Simulation summary

When the band of the bend of CH bonded to two C (mixed with the motion of the slab's own bonds; the 8th highest in wavenumber of 8 such; one mode per cell) at the reacting site after the step O-H* + SiPh(OMe)3 → O-SiPh(OMe)2* + MeOH on α-cristobalite SiO2(101) with 4.9 single silanols per nm² (1.6 nm² cell) is calculated with r2SCAN+rVV10 (remark: the product may have lower forms; less sure, as it couples to atoms that were held), the proportion of the band due to the named motion is 51 %.